{"compound": "barium palladium silicide BaPdSi2", "space_group": "R-3m", "method": "PBEsol", "enthalpy of formation [eV per atom]": -0.65}